Relaxed structures from a DFT study of Al on Hf's site near the interface of amorphous HfO2 on amorphous Al2O3

They can include metastable forms and reference structures, such as a clean host or a free molecule. Learned potentials proposed many of the starting structures, and made any amorphous part.

A periodic cell (Al53Hf39O158, net moment 1 μB), relaxed in HSE06:
250
Lattice="11 0 0 0 11 0 0 0 23.3476" pbc="T T T"
Al 3.307 7.092 0.007
O 0.741 4.521 0.155
Hf 0.039 6.603 0.205
Hf 1.242 9.497 0.405
Hf 4.696 2.272 0.457
O 9.655 3.094 0.512
O 7.732 7.49 0.525
O 2.388 0.195 0.586
O 3.684 5.384 0.558
Hf 8.226 1.776 0.783
Hf 4.78 9.745 0.838
O 4.675 7.66 1.1
O 10.255 8.469 1.108
Al 8.339 9.157 1.115
O 1.815 7.562 1.158
O 7.365 5.425 1.418
O 8.777 10.95 1.475
O 6.573 9.783 1.592
O 1.006 1.958 1.725
O 5.146 3.742 1.918
O 10.172 5.739 1.968
Hf 5.192 5.767 1.972
O 4.431 1.27 2.096
Hf 0.091 3.804 2.125
O 1.129 9.732 2.491
O 3.658 9.884 2.471
O 7.111 1.711 2.597
Hf 2.445 0.697 2.737
O 8.474 8.957 3.034
O 1.62 4.461 3.055
Hf 2.74 8.163 3.129
Hf 10.582 8.299 3.135
Hf 8.398 5.335 3.196
O 3.765 6.442 3.315
Hf 7.476 10.828 3.261
O 9.522 3.562 3.452
O 6.531 6.446 3.542
Hf 5.293 2.635 3.659
O 1.107 7.184 3.78
O 3.483 1.873 4.172
O 7.123 4.003 4.225
O 9.358 6.934 4.181
O 1.298 0.836 4.42
O 8.962 0.58 4.461
O 4.514 4.346 4.483
Hf 2.557 5.237 4.603
O 6.356 9.779 4.611
Hf 7.428 7.952 4.695
O 10.706 9.175 4.941
Hf 8.385 2.547 4.996
O 3.127 8.744 4.959
O 6.433 1.684 5.197
Hf 10.78 0.13 5.455
O 1.9 3.569 5.578
Hf 5.689 5.605 5.642
O 7.692 6.117 5.812
O 5.704 7.639 5.805
Hf 4.635 9.345 6.014
O 4.18 0.32 6.097
Hf 2.614 1.67 6.09
O 10.284 2.097 6.143
O 10.047 5.138 6.149
O 1.308 6.086 6.086
Hf 10.511 7.212 6.088
O 8.521 8.659 6.184
O 3.785 5.935 6.433
O 1.399 0.056 6.827
O 8.123 3.213 6.862
O 4.33 2.863 7.004
Hf 0.632 4.168 7.027
Hf 5.656 1.292 7.181
O 0.903 8.237 7.315
O 9.897 10.645 7.39
O 7.727 0.854 7.518
O 6.245 5.015 7.519
Hf 8.402 5.144 7.474
Hf 7.928 9.866 7.584
O 5.886 10.149 7.648
Hf 2.535 6.987 7.674
O 1.586 2.46 7.838
O 3.695 8.728 7.825
O 9.559 6.986 7.853
Hf 9.429 1.83 8.053
O 10.063 3.827 8.416
O 1.498 5.36 8.421
Hf 0.634 9.971 8.36
Hf 4.871 4.05 8.638
O 3.861 0.816 8.686
O 5.993 2.381 8.935
O 4.109 5.915 9.309
O 10.989 0.828 9.363
O 8.374 9.256 9.38
Hf 4.265 9.949 9.421
O 8.377 5.501 9.53
Hf 2.202 1.677 9.614
O 3.171 3.529 9.701
O 2.115 10.352 9.745
O 2.234 7.328 9.94
Hf 9.417 7.35 9.868
O 10.987 8.698 9.914
O 8.874 2.19 9.975
O 5.768 8.473 10.014
Hf 2.18 5.244 10.305
O 5.839 10.955 10.424
Hf 9.571 4.065 10.512
O 0.771 3.814 10.574
O 5.598 3.994 10.8
Hf 5.574 1.903 10.879
Hf 4.516 7.158 10.875
O 10.508 6.063 11.017
Hf 7.229 9.608 11.072
O 3.622 8.977 11.242
Hf 10.175 0.857 11.285
O 3.694 1.507 11.262
Hf 1.506 8.899 11.352
O 8.358 7.875 11.499
O 1.263 1.459 11.582
O 8.231 0.28 11.761
O 8.228 4.437 12.038
O 3.201 5.96 12.022
O 6.123 6.506 12.024
O 10.14 2.706 12.105
Al 6.501 4.765 12.053
O 10.966 10.122 12.104
Al 0.841 3.179 12.233
Al 2.716 1.21 12.734
O 6.444 2.069 12.701
Al 10.731 6.27 12.774
O 1.102 7.445 12.835
Al 7.47 7.324 12.979
O 6.824 9.087 13.007
O 0.61 4.767 13.121
O 2.104 10.464 13.221
Al 8.098 1.324 13.322
O 2.197 2.893 13.378
O 9.052 6.324 13.569
Al 2.727 6.604 13.644
O 4.218 0.651 13.67
O 9.805 0.732 13.674
O 6.569 4.607 13.845
Al 0.309 10.663 13.873
Al 8.354 4.534 13.957
O 3.518 8.193 14.022
Al 5.608 1.541 14.203
O 8.607 2.801 14.29
Al 3.55 10.017 14.267
O 7.003 0.463 14.523
O 4.357 5.874 14.51
Al 1.49 4.058 14.688
Al 6.819 9.7 14.671
O 6.743 7.295 14.75
O 0.824 1.174 14.921
Al 10.182 2.089 14.924
Al 4.883 7.536 15.041
Al 5.392 4.627 15.132
O 1.93 5.805 15.078
O 10.796 9.613 15.208
O 5.163 9.498 15.299
O 5.229 2.826 15.378
O 10.804 3.775 15.356
O 8.206 9.158 15.629
O 8.399 5.182 15.808
O 3.038 10.777 15.787
Al 8.201 7.273 15.89
Al 2.168 1.312 16.047
O 2.381 3.168 15.999
O 9.977 7.047 16.198
O 9.568 1.169 16.314
Al 10.21 5.146 16.433
Al 9.31 10.374 16.361
Al 0.048 8.426 16.49
O 4.362 7.352 16.716
Al 2.213 6.2 16.815
O 5.854 4.873 16.898
Al 4.359 10.294 16.983
Al 5.491 2.412 17.142
O 1.617 7.878 17.131
O 5.271 0.745 17.254
O 7.234 2.827 17.409
Al 7.635 4.641 17.361
O 0.687 5.446 17.36
O 7.395 7.164 17.512
Al 8.469 1.593 17.588
O 10.352 9.665 17.631
O 8.017 10.903 17.685
O 2.458 1.511 17.754
Al 2.537 3.348 17.784
Al 5.661 7.635 17.83
O 9.551 4.333 17.937
O 3.178 5.178 17.907
O 5.555 9.353 18.039
O 2.981 10.035 18.195
O 4.375 3.155 18.389
Al 4.889 4.985 18.451
Al 2.143 8.614 18.657
Al 6.905 10.168 18.792
O 1.18 3.497 18.963
Al 0.152 4.978 19.036
O 9.142 1.98 19.142
O 7.623 5.107 19.121
Al 2.689 0.464 19.243
O 5.416 6.585 19.2
Al 10.707 10.331 19.241
Al 7.988 6.933 19.32
O 9.699 6.873 19.522
O 0.862 0.59 19.582
Al 8.812 3.775 19.583
O 0.705 8.942 19.637
O 7.548 8.748 19.656
O 1.107 6.213 19.934
O 3.074 7.87 19.921
O 6.716 0.344 20.169
Al 1.02 2.264 20.222
O 5.319 4.416 20.228
O 2.771 1.938 20.289
Al 3.968 3.189 20.38
Al 0.009 7.525 20.422
O 9.451 10.67 20.409
Al 8.294 1.21 20.547
O 10.262 4.171 20.524
O 3.823 10.585 20.523
O 7.822 2.974 20.837
Al 2.672 6.269 20.767
Al 5.705 6.037 20.98
O 2.957 4.491 21.118
O 7.309 6.92 21.242
Al 3.966 8.84 21.15
Al 5.26 0.312 21.286
O 5.073 2.224 21.403
Al 7.245 8.694 21.403
Al 6.399 3.43 21.657
O 4.299 6.895 21.689
O 5.628 9.3 21.731
O 0.496 2.415 21.928
O 0.027 8.065 22.109
Al 9.595 10.556 22.169
O 8.569 0.987 22.3
Al 10.382 3.873 22.348
O 6.367 5.041 22.373
O 1.917 6.328 22.401
O 9.489 5.521 22.645
O 8.377 9.34 22.593
O 3.104 8.916 22.767
Al 2.477 4.529 22.892
O 0.133 10.933 22.885
Al 7.789 5.917 23.014
O 5.119 0.386 23.051
O 2.828 2.781 23.237
Al 1.339 1.548 23.319
O 6.652 2.659 23.299

A periodic cell (Al53Hf39O158, charge -1), relaxed in HSE06:
250
Lattice="11 0 0 0 11 0 0 0 23.3476" pbc="T T T"
Al 3.283 7.086 0.004
O 0.74 4.519 0.146
Hf 0.027 6.586 0.173
O 7.456 7.631 0.165
Hf 1.227 9.485 0.37
Hf 4.692 2.296 0.467
O 9.678 3.102 0.539
O 3.688 5.38 0.542
O 2.404 0.178 0.573
Hf 8.24 1.794 0.818
Hf 4.755 9.771 0.816
Al 8.295 9.081 0.982
O 1.783 7.54 1.135
O 10.205 8.391 1.064
O 4.542 7.688 1.203
O 7.412 5.328 1.484
O 8.761 10.946 1.462
O 6.545 9.787 1.564
O 1.012 1.946 1.712
Hf 5.253 5.757 1.912
O 5.121 3.747 1.956
O 10.222 5.764 2.007
O 4.422 1.275 2.091
Hf 0.101 3.798 2.122
O 1.108 9.693 2.437
O 3.649 9.897 2.474
O 7.127 1.692 2.649
Hf 2.437 0.668 2.724
Hf 2.83 8.093 3.04
O 8.462 8.874 2.962
O 1.649 4.413 3.051
Hf 10.619 8.182 3.076
Hf 8.394 5.29 3.23
Hf 7.503 10.763 3.192
O 3.832 6.359 3.323
O 9.527 3.521 3.45
O 6.527 6.423 3.546
Hf 5.281 2.611 3.681
O 1.198 7.128 3.738
O 3.473 1.827 4.178
O 7.117 3.972 4.247
O 9.383 6.909 4.198
O 1.28 0.801 4.404
O 8.95 0.517 4.463
O 4.501 4.278 4.556
Hf 2.561 5.229 4.59
O 6.369 9.75 4.583
Hf 7.447 7.932 4.672
O 3.187 8.695 4.888
O 10.728 9.109 4.887
Hf 8.372 2.487 4.982
O 6.405 1.684 5.245
Hf 10.77 0.063 5.425
O 1.893 3.554 5.579
Hf 5.69 5.591 5.62
O 7.706 6.081 5.785
O 5.74 7.628 5.824
Hf 4.646 9.323 5.978
O 4.164 0.294 6.117
Hf 2.595 1.645 6.077
O 10.272 2.042 6.119
O 1.31 6.081 6.082
Hf 10.503 7.207 6.083
O 10.058 5.125 6.152
O 8.536 8.644 6.168
O 3.791 5.937 6.432
O 1.394 0.029 6.813
O 8.144 3.188 6.851
O 4.305 2.837 7.031
Hf 0.643 4.166 7.026
Hf 5.645 1.274 7.189
O 0.901 8.229 7.311
O 9.899 10.612 7.38
O 7.729 0.832 7.528
O 6.248 4.992 7.499
Hf 8.405 5.118 7.457
Hf 7.926 9.844 7.571
O 5.887 10.131 7.647
Hf 2.539 6.979 7.659
O 1.573 2.438 7.84
O 9.549 6.976 7.849
O 3.692 8.719 7.806
Hf 9.439 1.808 8.03
O 10.072 3.809 8.406
O 1.508 5.354 8.421
Hf 0.636 9.959 8.354
Hf 4.871 4.039 8.626
O 3.868 0.804 8.709
O 5.998 2.377 8.937
O 4.114 5.906 9.311
O 10.989 0.806 9.359
O 8.371 9.245 9.373
Hf 4.268 9.931 9.407
O 8.379 5.484 9.518
Hf 2.206 1.671 9.614
O 3.173 3.522 9.702
O 2.117 10.338 9.742
O 2.24 7.322 9.942
Hf 9.415 7.338 9.86
O 10.986 8.685 9.913
O 8.884 2.177 9.964
O 5.772 8.464 10.011
Hf 2.187 5.24 10.304
O 5.835 10.946 10.432
Hf 9.576 4.05 10.496
O 0.777 3.808 10.57
O 5.599 3.992 10.8
Hf 5.573 1.899 10.88
Hf 4.52 7.152 10.874
O 10.517 6.056 11.003
Hf 7.232 9.605 11.067
O 3.626 8.969 11.24
Hf 10.175 0.851 11.277
O 3.696 1.512 11.275
Hf 1.506 8.895 11.345
O 8.362 7.87 11.497
O 1.263 1.455 11.578
O 8.231 0.28 11.759
O 8.237 4.429 12.022
Al 6.515 4.769 12.038
O 3.211 5.956 12.029
O 6.133 6.511 12.019
O 10.139 2.701 12.093
O 10.966 10.118 12.103
Al 0.839 3.175 12.23
Al 2.715 1.212 12.739
O 6.439 2.071 12.703
Al 10.741 6.264 12.76
O 1.11 7.441 12.828
Al 7.481 7.324 12.986
O 6.837 9.088 13.008
O 0.612 4.761 13.116
O 2.101 10.475 13.224
Al 8.099 1.336 13.315
O 2.185 2.885 13.381
O 9.068 6.316 13.55
Al 2.742 6.615 13.648
O 4.209 0.66 13.692
O 9.809 0.742 13.672
O 6.588 4.639 13.829
Al 8.37 4.546 13.946
Al 0.306 10.668 13.877
O 3.519 8.209 14.03
Al 5.605 1.548 14.22
O 8.611 2.813 14.284
Al 3.54 10.025 14.277
O 7.011 0.475 14.516
O 4.368 5.915 14.521
Al 1.488 4.054 14.689
Al 6.829 9.716 14.667
O 6.759 7.308 14.762
O 0.815 1.171 14.949
Al 10.176 2.09 14.938
Al 5.411 4.667 15.116
O 1.937 5.805 15.071
Al 4.895 7.572 15.059
O 10.795 9.611 15.201
O 5.218 2.881 15.334
O 5.177 9.509 15.296
O 10.8 3.783 15.355
O 8.206 9.181 15.637
O 8.403 5.202 15.804
O 3.013 10.743 15.802
Al 8.19 7.31 15.936
O 2.377 3.161 16
Al 2.178 1.299 16.061
O 9.971 7.069 16.207
O 9.531 1.173 16.319
Al 10.208 5.162 16.433
Al 9.298 10.382 16.389
Al 0.057 8.44 16.49
O 4.387 7.429 16.738
Al 2.204 6.205 16.811
O 5.866 4.898 16.876
Al 4.392 10.292 16.984
O 5.245 0.787 17.08
Al 5.475 2.447 17.092
O 1.627 7.89 17.13
Al 7.643 4.619 17.334
O 0.689 5.458 17.349
O 7.219 2.825 17.351
Al 8.428 1.585 17.6
O 7.397 7.253 17.558
O 10.375 9.688 17.628
O 8.028 10.884 17.749
O 2.485 1.519 17.763
Al 2.548 3.359 17.784
O 9.568 4.347 17.928
O 3.194 5.182 17.871
Al 5.665 7.692 17.881
O 5.609 9.418 18.107
O 3.02 10.043 18.21
O 4.398 3.172 18.381
Al 4.91 5.004 18.437
Al 2.162 8.628 18.659
Al 7.005 10.112 18.941
O 1.188 3.517 18.963
Al 0.146 5.006 19.033
O 9.088 2.058 19.129
O 7.612 5.116 19.054
O 5.361 6.592 19.199
Al 10.732 10.368 19.233
Al 2.73 0.472 19.256
Al 7.997 6.952 19.373
O 9.731 6.844 19.497
O 0.906 0.606 19.583
Al 8.805 3.837 19.586
O 0.712 8.964 19.624
O 7.594 8.735 19.846
O 1.138 6.237 19.902
O 3.086 7.899 19.935
O 6.733 0.405 20.192
Al 1.059 2.283 20.221
O 5.357 4.42 20.233
O 2.809 1.955 20.286
Al 4.01 3.202 20.384
Al 0.026 7.537 20.4
O 9.483 10.799 20.365
O 10.262 4.217 20.531
O 3.868 10.595 20.541
Al 8.289 1.297 20.554
Al 2.689 6.285 20.756
O 7.831 3.066 20.873
Al 5.694 6.028 20.989
O 2.983 4.504 21.098
O 7.316 6.777 21.124
Al 4.006 8.844 21.168
Al 5.304 0.315 21.311
O 5.094 2.254 21.437
Al 6.408 3.471 21.718
O 4.303 6.911 21.702
Al 7.286 8.495 21.724
O 5.649 9.285 21.814
O 0.505 2.434 21.913
O 0.071 8.061 22.087
Al 9.633 10.693 22.119
O 8.634 1.125 22.296
Al 10.362 3.874 22.352
O 1.918 6.311 22.381
O 6.285 5.069 22.475
O 8.483 9.505 22.548
O 9.447 5.522 22.694
O 3.088 8.911 22.76
Al 2.477 4.528 22.873
O 0.175 10.976 22.861
O 5.127 0.419 23.063
Al 7.741 5.939 23.131
O 2.825 2.782 23.222
Al 1.347 1.539 23.307
O 6.661 2.67 23.343

A periodic cell (Al53Hf39O158, charge -1), relaxed in HSE06:
250
Lattice="11 0 0 0 11 0 0 0 23.3476" pbc="T T T"
Al 3.292 7.127 0.018
O 0.745 4.519 0.155
Hf 0.022 6.585 0.198
Hf 4.684 2.27 0.449
Hf 1.187 9.483 0.378
O 9.678 3.069 0.524
O 3.724 5.414 0.529
O 7.445 7.459 0.524
O 2.397 0.169 0.579
Hf 8.206 1.797 0.82
Hf 4.649 9.877 0.931
Al 8.191 9.003 1.018
O 1.773 7.561 1.147
O 10.2 8.378 1.072
O 4.476 7.753 1.28
O 8.694 10.922 1.429
O 7.42 5.083 1.558
O 6.472 9.787 1.603
O 0.994 1.941 1.711
Hf 5.29 5.763 1.888
O 4.444 1.173 2.047
O 5.058 3.731 1.963
O 10.189 5.715 2.006
Hf 0.078 3.791 2.131
O 1.039 9.75 2.428
O 3.57 9.906 2.604
Hf 2.392 0.671 2.741
O 7.119 1.7 2.655
O 8.455 8.904 2.992
O 1.63 4.405 3.059
Hf 2.838 8.037 3.056
Hf 10.608 8.243 3.086
Hf 7.477 10.761 3.196
Hf 8.397 5.26 3.287
O 3.845 6.303 3.317
O 9.525 3.494 3.488
O 6.538 6.417 3.525
Hf 5.285 2.595 3.673
O 1.166 7.147 3.72
O 3.472 1.812 4.149
O 9.397 6.929 4.195
O 7.091 3.947 4.289
O 1.267 0.814 4.426
O 8.942 0.506 4.466
O 4.5 4.235 4.58
Hf 2.583 5.178 4.595
O 6.351 9.73 4.588
Hf 7.452 7.922 4.67
O 3.195 8.57 4.938
O 10.733 9.12 4.919
Hf 8.362 2.465 5.002
O 6.401 1.645 5.242
Hf 10.756 0.068 5.444
O 1.89 3.525 5.578
Hf 5.706 5.56 5.611
O 7.73 6.041 5.742
O 5.756 7.597 5.835
Hf 4.652 9.294 5.971
O 4.157 0.266 6.102
Hf 2.598 1.625 6.077
O 10.263 2.034 6.135
O 10.073 5.112 6.145
O 1.332 6.065 6.066
Hf 10.529 7.196 6.068
O 8.527 8.633 6.173
O 3.811 5.879 6.457
O 1.394 0.019 6.819
O 8.143 3.178 6.867
O 4.303 2.816 7.02
Hf 0.649 4.153 7.029
Hf 5.638 1.251 7.187
O 0.914 8.215 7.312
O 9.897 10.605 7.391
O 7.725 0.823 7.529
O 6.269 4.989 7.496
Hf 8.421 5.112 7.452
Hf 2.558 6.967 7.645
Hf 7.923 9.835 7.573
O 5.885 10.115 7.644
O 1.579 2.425 7.839
O 9.561 6.966 7.838
O 3.706 8.702 7.814
Hf 9.432 1.802 8.044
O 10.076 3.805 8.408
O 1.511 5.352 8.415
Hf 0.638 9.944 8.354
Hf 4.869 4.037 8.602
O 3.87 0.791 8.698
O 5.992 2.376 8.925
O 4.121 5.9 9.309
O 10.989 0.801 9.364
O 8.374 9.235 9.372
Hf 4.274 9.921 9.406
O 8.385 5.481 9.514
Hf 2.212 1.659 9.611
O 3.179 3.514 9.691
O 2.119 10.332 9.74
O 2.246 7.316 9.943
Hf 9.416 7.333 9.853
O 10.989 8.678 9.916
O 8.883 2.179 9.975
O 5.777 8.46 10.015
Hf 2.197 5.235 10.296
O 5.845 10.946 10.42
Hf 9.578 4.054 10.502
O 0.779 3.815 10.571
O 5.604 3.99 10.796
Hf 5.577 1.902 10.869
Hf 4.523 7.146 10.873
O 10.508 6.055 11.009
Hf 7.238 9.605 11.066
O 3.63 8.965 11.238
Hf 10.184 0.851 11.283
O 3.701 1.506 11.266
Hf 1.512 8.89 11.344
O 8.362 7.867 11.492
O 1.271 1.458 11.578
O 8.24 0.276 11.761
O 8.237 4.433 12.029
Al 6.512 4.761 12.044
O 3.21 5.953 12.026
O 6.133 6.503 12.023
O 10.149 2.703 12.1
O 10.975 10.119 12.106
Al 0.848 3.181 12.23
Al 2.722 1.216 12.737
O 6.449 2.072 12.695
Al 10.739 6.267 12.762
O 1.109 7.443 12.829
Al 7.48 7.324 12.979
O 6.838 9.09 13.004
O 0.616 4.767 13.118
O 2.11 10.475 13.224
Al 8.106 1.333 13.316
O 2.202 2.898 13.375
O 9.065 6.323 13.556
Al 2.739 6.613 13.644
O 4.221 0.663 13.681
O 9.812 0.739 13.678
O 6.582 4.623 13.837
Al 0.317 10.671 13.878
Al 8.366 4.546 13.953
O 3.52 8.208 14.021
Al 5.613 1.554 14.207
O 8.616 2.812 14.283
Al 3.551 10.028 14.273
O 7.011 0.476 14.517
O 4.368 5.901 14.51
Al 1.495 4.068 14.688
Al 6.828 9.714 14.666
O 6.753 7.31 14.753
O 0.832 1.187 14.924
Al 10.19 2.102 14.925
Al 4.89 7.563 15.045
Al 5.402 4.652 15.124
O 1.938 5.818 15.076
O 10.803 9.628 15.217
O 5.172 9.511 15.292
O 5.224 2.857 15.356
O 10.807 3.793 15.354
O 8.211 9.182 15.632
O 8.405 5.202 15.802
O 3.029 10.773 15.793
Al 8.193 7.306 15.915
O 2.383 3.179 16
Al 2.179 1.322 16.054
O 9.969 7.074 16.211
O 9.58 1.196 16.322
Al 10.212 5.166 16.436
Al 9.307 10.402 16.374
Al 0.045 8.45 16.509
O 4.358 7.402 16.717
Al 2.215 6.222 16.816
O 5.857 4.894 16.884
Al 4.367 10.306 16.989
Al 5.487 2.441 17.122
O 1.618 7.901 17.143
O 5.252 0.779 17.178
Al 7.639 4.64 17.341
O 7.231 2.84 17.362
O 0.69 5.474 17.354
O 7.38 7.211 17.527
Al 8.468 1.624 17.588
O 10.353 9.699 17.642
O 8.017 10.936 17.676
O 2.481 1.536 17.758
Al 2.541 3.373 17.791
O 9.562 4.349 17.93
O 3.189 5.183 17.88
Al 5.645 7.667 17.853
O 5.579 9.393 18.066
O 2.992 10.057 18.204
O 4.406 3.183 18.406
Al 4.903 5.004 18.452
Al 2.143 8.643 18.671
Al 6.954 10.182 18.824
O 1.173 3.53 18.959
Al 0.143 5.026 19.039
O 9.106 2.046 19.143
O 7.614 5.121 19.073
O 5.343 6.595 19.191
Al 2.707 0.493 19.254
Al 8.011 6.959 19.324
Al 10.707 10.373 19.259
O 9.742 6.834 19.489
O 0.881 0.621 19.576
Al 8.808 3.832 19.596
O 0.694 8.971 19.639
O 7.667 8.813 19.666
O 1.14 6.241 19.924
O 3.071 7.913 19.945
O 6.72 0.422 20.134
Al 1.035 2.298 20.219
O 2.788 1.983 20.279
O 5.362 4.444 20.275
Al 4.004 3.215 20.398
Al 0.024 7.537 20.414
O 9.473 10.782 20.423
O 10.266 4.216 20.538
O 3.812 10.628 20.534
Al 8.282 1.282 20.559
Al 2.695 6.3 20.777
O 7.839 3.052 20.884
Al 5.721 6.075 21.006
O 2.984 4.52 21.115
O 7.29 6.918 21.061
Al 3.985 8.876 21.161
Al 5.293 0.301 21.275
O 5.093 2.259 21.437
Al 7.277 8.645 21.427
O 5.664 9.343 21.617
Al 6.409 3.499 21.709
O 4.314 6.945 21.715
O 0.496 2.425 21.918
O 0.065 8.062 22.101
Al 9.555 10.633 22.19
O 8.526 1.052 22.316
Al 10.369 3.872 22.359
O 1.926 6.33 22.404
O 6.374 5.116 22.463
O 8.408 9.376 22.551
O 9.451 5.513 22.709
O 3.108 8.946 22.779
Al 2.487 4.547 22.891
O 0.115 10.968 22.895
O 5.116 0.394 23.03
O 2.819 2.789 23.234
Al 1.331 1.54 23.313
O 6.634 2.694 23.342
Al 7.789 5.866 23.306
